Simulation summary

amorphous InGaZnO4 of low density (5.24 g/cm³), O atom (bonded to 1 In, 1 Ga and 1 Zn; 3.43 Å from the defect) at an O vacancy (charge +2; the missing O was bonded to 1 In, 1 Ga and 1 Zn; nearest metals Zn at 1.8 Å, In at 2.3 Å, Ga at 2.5 Å, Ga at 3.5 Å and In at 4.0 Å)
functional: LAK on r2SCAN geometries
remark: such values missed their lab check; a learned potential made the glass; includes a lasting rearrangement of the glass
¹⁷O quadrupole coupling constant (C_Q): 5.02 MHz

a-In–Ga–Zn–O with cation ratio In:Ga:Zn = 3:1:1, O atom (bonded to 3 In; 3.32 Å from the defect) at interstitial H (charge -1; as a hydroxyl; nearest metals In at 2.3 Å, Zn at 2.3 Å, Zn at 2.6 Å, In at 2.7 Å and In at 2.8 Å)
functional: HSE06 on r2SCAN geometries
remark: such values missed their lab check; a learned potential made the glass; it may ionize in a larger cell; metals trap two of the electrons, and in HSE06 such forms are almost never as stable as charge +1
¹⁷O quadrupole coupling constant (C_Q): 5.18 MHz

amorphous indium-gallium oxide (1:5 In:Ga), O atom (bonded to 3 Ga; 3.29 Å from the defect) at interstitial H (charge -1; as H on metal; nearest metals Ga at 1.5 Å, In at 2.5 Å, Ga at 2.8 Å, Ga at 2.9 Å and Ga at 3.2 Å)
functional: HSE06 on r2SCAN geometries
remark: such values missed their lab check; a learned potential made the glass; usually not the lowest form at this charge
¹⁷O quadrupole coupling constant (C_Q): 4.62 MHz

a-In–Ga–Zn–O with cation ratio In:Ga:Zn = 2:1:2, O atom (bonded to 1 In and 3 Zn at 1.96 to 2.19 Å), pristine, quenched model 5
functional: r2SCAN with semicore states
remark: such values missed their lab check; a learned potential made the glass
¹⁷O quadrupole coupling constant (C_Q): -3.10 MHz

amorphous gallium-zinc oxide (1:1 Ga:Zn), O atom (bonded to 2 Ga and 1 Zn; 2.62 Å from the defect) at interstitial H (charge -1; as a hydroxyl; nearest metals Ga at 2.5 Å, Ga at 2.6 Å, Zn at 2.6 Å, Zn at 2.9 Å and Zn at 3.4 Å)
functional: LAK on r2SCAN geometries
remark: such values missed their lab check; a learned potential made the glass; metals trap two of the electrons; includes a lasting rearrangement of the glass
¹⁷O quadrupole coupling constant (C_Q): 5.52 MHz

amorphous indium-gallium oxide (3:1 In:Ga), O atom (bonded to 3 In and 1 Ga; 2.94 Å from the defect) at an O vacancy holding one H (charge -1; as H on metal; the missing O was bonded to 3 In and 1 Ga; nearest metals In at 2.1 Å, In at 2.2 Å, Ga at 2.5 Å, In at 2.7 Å and In at 3.6 Å)
functional: r2SCAN
remark: such values missed their lab check; a learned potential made the glass; it may ionize in a larger cell; metals trap two of the electrons, and in HSE06 such forms are almost never as stable as charge +1
¹⁷O quadrupole coupling constant (C_Q): 2.11 MHz
electric field gradient asymmetry parameter: 0.72

amorphous In-Ga-Zn oxide (In:Ga:Zn = 1:1:4), O atom (bonded to 4 Zn; 2.72 Å from the defect) at interstitial H (charge -1; as a hydroxyl; nearest metals Zn at 2.5 Å, Zn at 2.5 Å, In at 2.7 Å, Zn at 2.7 Å and Zn at 2.8 Å)
functional: LAK on r2SCAN geometries
remark: such values missed their lab check; a learned potential made the glass; metals trap two of the electrons, and in HSE06 such forms are almost never as stable as charge +1; includes a lasting rearrangement of the glass
¹⁷O quadrupole coupling constant (C_Q): -2.06 MHz

amorphous Ga-Zn oxide (Ga:Zn = 5:1), O atom (bonded to 3 Ga at 1.87 to 1.95 Å) (the higher in coupling of 2 such), defect-free, quenched sample 3
functional: LAK on r2SCAN geometries
remark: such values missed their lab check; a learned potential made the glass
¹⁷O quadrupole coupling constant (C_Q): 4.52 MHz

amorphous indium-zinc oxide (1:2 In:Zn), O atom (bonded to 4 In; 2.66 Å from the defect) at an O vacancy with one H 2.5 Å away (charge -1; as H on metal; the missing O was bonded to 1 In and 3 Zn; the metals nearest to the vacant site are In at 1.6 Å, Zn at 1.8 Å, Zn at 1.8 Å, Zn at 2.1 Å and In at 3.4 Å)
functional: LAK on r2SCAN geometries
remark: such values missed their lab check; a learned potential made the glass; it may ionize in a larger cell; metals trap two of the electrons, and in HSE06 such forms are almost never as stable as charge +1
¹⁷O quadrupole coupling constant (C_Q): -1.71 MHz

amorphous indium-gallium oxide (2:1 In:Ga), O atom (bonded to 3 In and 1 Ga at 1.95 to 2.39 Å), pristine, quenched model 4
functional: r2SCAN with semicore states
remark: such values missed their lab check; a learned potential made the glass
¹⁷O quadrupole coupling constant (C_Q): 2.98 MHz

amorphous Ga-Zn oxide (Ga:Zn = 2:1), O atom (bonded to 3 Ga; 2.91 Å from the defect) at an O vacancy with one H 3.0 Å away (charge -1; as H on metal; the missing O was bonded to 2 Ga and 2 Zn; the metals nearest to the vacant site are Ga at 1.1 Å, Ga at 1.7 Å, Zn at 2.5 Å, Ga at 3.2 Å and Zn at 3.4 Å)
functional: LAK on r2SCAN geometries
remark: such values missed their lab check; a learned potential made the glass; metals trap two of the electrons; includes a lasting rearrangement of the glass
¹⁷O quadrupole coupling constant (C_Q): 4.47 MHz

a-In–Ga–Zn–O with cation ratio In:Ga:Zn = 5:1:6, O atom (bonded to 2 In and 1 Zn at 1.94 to 2.11 Å), pristine, quenched model 6
functional: LAK on r2SCAN geometries
remark: such values missed their lab check; a learned potential made the glass
¹⁷O quadrupole coupling constant (C_Q): 3.79 MHz

a-In–Ga–Zn–O with cation ratio In:Ga:Zn = 10:1:1, O atom (bonded to 2 In and 1 Ga; 3.33 Å from the defect) at an O vacancy (charge 0; the missing O was bonded to 2 In and 1 Ga; nearest metals In at 1.7 Å, Ga at 1.8 Å, In at 2.6 Å, Zn at 3.7 Å and Ga at 3.8 Å)
functional: r2SCAN
remark: such values missed their lab check; a learned potential made the glass
¹⁷O quadrupole coupling constant (C_Q): 4.88 MHz
electric field gradient asymmetry parameter: 0.59

amorphous indium-zinc oxide (1:1 In:Zn), O atom (bonded to 1 In and 3 Zn at 1.93 to 2.11 Å) (the lower in coupling of 2 such), pristine, quenched model 5
functional: LAK on r2SCAN geometries
remark: such values missed their lab check; a learned potential made the glass
¹⁷O quadrupole coupling constant (C_Q): -1.54 MHz

amorphous gallium-zinc oxide (1:2 Ga:Zn), O atom (bonded to 1 Ga and 3 Zn; 2.56 Å from the defect) at an O vacancy holding two H (charge +2; as one H on metal and a hydroxyl; the missing O was bonded to 1 Ga and 3 Zn; nearest metals Ga at 1.7 Å, Zn at 2.3 Å, Zn at 2.8 Å, Zn at 3.0 Å and Zn at 3.4 Å)
functional: LAK on r2SCAN geometries
remark: such values missed their lab check; a learned potential made the glass
¹⁷O quadrupole coupling constant (C_Q): -2.46 MHz

a-In–Ga–Zn–O with cation ratio In:Ga:Zn = 1:4:1, O atom (of a hydroxyl; neighbours Ga at 1.90 Å (which has 4 O), Ga at 2.05 Å (5 O); H at 0.984 Å; 0.98 Å from the defect) at interstitial H (charge +1; as a hydroxyl; nearest metals Ga at 2.4 Å, Ga at 2.4 Å, Ga at 2.8 Å, Zn at 3.0 Å and Ga at 3.1 Å)
functional: r2SCAN
remark: such values missed their lab check; a learned potential made the glass
¹⁷O quadrupole coupling constant (C_Q): -5.56 MHz
electric field gradient asymmetry parameter: 0.72

a-In–Ga–Zn–O with cation ratio In:Ga:Zn = 2:1:3, O atom (bonded to 3 In and 1 Zn; 3.00 Å from the defect) at an O vacancy with one H 2.6 Å away (charge -1; as H on metal; the missing O was bonded to 3 In and 1 Zn; the metals nearest to the vacant site are In at 1.8 Å, Zn at 2.3 Å, In at 2.3 Å, In at 2.6 Å and Zn at 2.8 Å)
functional: HSE06 on r2SCAN geometries
remark: such values missed their lab check; a learned potential made the glass; it may ionize in a larger cell; metals trap two of the electrons, and in HSE06 such forms are almost never as stable as charge +1
¹⁷O quadrupole coupling constant (C_Q): -3.09 MHz

amorphous Ga2O3, O atom (bonded to 3 Ga at 1.83 to 1.91 Å), defect-free, quenched sample 7
functional: r2SCAN with semicore states
remark: such values missed their lab check; a learned potential made the glass
¹⁷O quadrupole coupling constant (C_Q): 5.04 MHz

a-In–Ga–Zn–O with cation ratio In:Ga:Zn = 3:2:1, O atom (bonded to 2 In and 1 Ga; 3.75 Å from the defect) at an O vacancy (charge +2; the missing O was bonded to 3 In; nearest metals In at 2.0 Å, In at 2.3 Å, In at 2.4 Å, Ga at 3.1 Å and Ga at 3.4 Å)
functional: LAK on r2SCAN geometries
remark: such values missed their lab check; a learned potential made the glass
¹⁷O quadrupole coupling constant (C_Q): 4.69 MHz

amorphous In-Ga oxide (In:Ga = 1:2), O atom (bonded to 1 In and 2 Ga; 3.16 Å from the defect) (the higher in coupling of 2 such) at interstitial H (charge +1; as a hydroxyl; nearest metals Ga at 2.5 Å, In at 2.9 Å, In at 2.9 Å, Ga at 3.0 Å and Ga at 3.2 Å)
functional: HSE06 on r2SCAN geometries
remark: such values missed their lab check; a learned potential made the glass; the structure isn't a minimum in HSE06
¹⁷O quadrupole coupling constant (C_Q): 5.42 MHz

amorphous indium-zinc oxide (2:1 In:Zn), O atom (bonded to 3 In and 1 Zn at 2.09 to 2.33 Å), pristine, quenched model 8
functional: r2SCAN with semicore states
remark: such values missed their lab check; a learned potential made the glass
¹⁷O quadrupole coupling constant (C_Q): -3.12 MHz

a-In–Ga–Zn–O with cation ratio In:Ga:Zn = 1:3:2, O atom (bonded to 2 Ga and 2 Zn; to 2 Ga and 1 Zn without the defect; 3.79 Å from the defect) at an O vacancy (charge +2; the missing O was bonded to 2 Ga; nearest metals Ga at 1.6 Å, Ga at 2.7 Å, Zn at 2.8 Å, Ga at 3.1 Å and In at 3.5 Å)
functional: HSE06 on r2SCAN geometries
remark: such values missed their lab check; a learned potential made the glass; includes a lasting rearrangement of the glass
¹⁷O quadrupole coupling constant (C_Q): 1.56 MHz

amorphous In-Ga-Zn oxide (In:Ga:Zn = 1:2:1), O atom (bonded to 1 In and 3 Zn; 3.52 Å from the defect) at an O vacancy (charge 0; the missing O was bonded to 2 In, 1 Ga and 1 Zn; nearest metals Zn at 1.7 Å, In at 2.1 Å, In at 2.1 Å, Ga at 2.5 Å and In at 3.3 Å)
functional: r2SCAN
remark: such values missed their lab check; a learned potential made the glass
¹⁷O quadrupole coupling constant (C_Q): 2.42 MHz
electric field gradient asymmetry parameter: 0.85

amorphous indium-zinc oxide (1:3 In:Zn), O atom (bonded to 3 In and 1 Zn; 3.08 Å from the defect) at an O vacancy holding two H (charge 0; as two H on metals; the missing O was bonded to 3 In and 1 Zn; nearest metals In at 1.7 Å, Zn at 2.3 Å, In at 2.4 Å, In at 2.7 Å and In at 3.6 Å)
functional: LAK on r2SCAN geometries
remark: such values missed their lab check; a learned potential made the glass
¹⁷O quadrupole coupling constant (C_Q): -1.76 MHz